At the r²SCAN level, a Si vacancy containing 3 H atoms close to the interface between Si4O5N2 and the underlying Si(001) (3.4 Å on the silicon side of interface no. 1) (remark: one site in one model; the same calculation in HSE06 missed its lab check) shows a Fermi energy relative to the Si VBM at which charge states 0 and -1 are equally stable of 0.71 eV.

According to r²SCAN, oxygen vacancy near the interface of silicon (001) with HfSiO4 (depth 2.7 Å in a-HfSiO4 from interface 1, top Si(001) face/HfSiO4, site bound to 1 Si and 2 Hf) (remark: one site in one model; one charge is only metastable; includes a wider rearrangement of the stack; not converged with the cell's size; a lower structure may be missing; the same calculation in HSE06 missed its lab check) has a Fermi energy relative to the Si VBM at which charge states +2 and +1 are equally stable of 0.82 eV.

At the HISS level, interstitial Fe near the interface of SiO2 on Si(001) (model 2) (1.5 Å into the Si from interface 1, bonded to 4 O at charge +2, bonded to 6 Si at charge -2) (remark: one site in one model; one charge is only metastable; includes a wider rearrangement of the stack; its rebonding leaves an atom further out short of a bond; the defect moves or rebonds away from this site) shows a Fermi energy relative to the Si VBM at which charge states -1 and -2 are equally stable of 2.53 eV.

At the TASK level, the near-interfacial N_Si defect with H incorporated in HfO2-on-Si(001) (2.1 Å deep in Si, interface 1, top HfO2/Si(001) interface) (remark: one site in one model; a metastable level in HSE06; its depth differs with its charge; the same calculation in HSE06 missed its lab check) shows a Fermi energy relative to the Si VBM at which charge states +2 and +1 are equally stable of 0.52 eV.

According to TASK, interstitial hydrogen near the Al2O3/Si(001) heterointerface (lower Si(001)/a-Al2O3 interface 2, 1.0 Å into the Al2O3, coordinated to 1 O at q = +1, to 1 Si at q = -1) (remark: one site in one model; one charge is only metastable; its rebonding leaves an atom further out short of a bond; its depth differs with its charge; the same calculation in HSE06 missed its lab check) has a Fermi energy relative to the Si VBM at which charge states 0 and -1 are equally stable of -0.28 eV.

At the TASK level, interstitial O near the interfaces of the Hf0.5Zr0.5O2/SiO2 stack on Si(001) (1.5 Å into the amorphous SiO2 from interface 2, the first interface of SiO2 with Hf0.5Zr0.5O2, bonded to 1 O + 1 Si at charge 0, bonded to 2 Si at charge -2) (remark: one site in one model; one charge is only metastable; the defect moves or rebonds away from this site; not converged with the cell's size; its depth differs with its charge; the same calculation in HSE06 missed its lab check) shows a Fermi energy relative to the Si VBM at which charge states -1 and -2 are equally stable of -2.08 eV.

At the TASK level, near-interfacial V_N (H added) in Si3N4/Si(001) (0.3 Å into the a-Si3N4 from interface 1) (remark: one site in one model; a metastable level in HSE06; the defect moves or rebonds away from this site; includes a wider rearrangement of the stack; its depth differs with its charge; the same calculation in HSE06 missed its lab check) shows a Fermi energy relative to the Si VBM at which charge states +1 and 0 are equally stable of 0.42 eV.

According to r²SCAN, a near-interface Si vacancy in Si2N2O/Si(001) (0.9 Å into the Si from interface 2, at a site bonded to 1 N + 1 O + 2 Si) (remark: one site in one model; one charge is only metastable; its rebonding leaves an atom further out short of a bond; the same calculation in HSE06 missed its lab check) has a Fermi energy relative to the Si VBM at which charge states +2 and +1 are equally stable of -0.39 eV.

At the HSE06 level, an O vacancy near the interfaces of ZrO2 over SiO2 on Si(001) (0.1 Å into the amorphous ZrO2 from interface 3, the second SiO2/ZrO2 interface, bonded to 1 silicon and 2 zirconium atoms) (remark: one site in one model; a metastable level; a lower structure may be missing; this method missed its lab check) shows a Fermi energy relative to the Si VBM at which charge states +2 and +1 are equally stable of 1.10 eV, a (+2/+1) charge transition level below the CBM of Si of 0.03 eV, an ε(+2/+1) − E_VBM, a-ZrO2 of 4.39 eV, a thermodynamic transition level (+2/+1), energy below the conduction band minimum of amorphous ZrO2 of 0.67 eV, an ε(+2/+1) − E_VBM, a-SiO2 of 4.95 eV and a thermodynamic transition level (+2/+1), energy below the conduction band minimum of amorphous SiO2 of 2.53 eV.